Computed values

r2SCAN+rVV10 predicts that C28H24N2O2S (C2, #5) has an energy separation between the two highest valence bands of 0.07 eV.

r2SCAN+rVV10 predicts that weinschenkite (YPO4·2H2O) has a hole effective mass at 15° from the c axis of 4.7 mₑ, a hole mass along the b-axis of 9.1 mₑ and a mh at 15° to the (100) plane normal of 17 mₑ.